r2SCAN predicts that CaSn2O4 [Imma] has a magnetic moment of 0.0 μB per atom. HSE06 gives ordered Hg0.25Cd0.75Se [P-43m, cubic] a calculated lowest direct bandgap of 1.06 eV and a calculated band gap including spin-orbit coupling of 0.93 eV.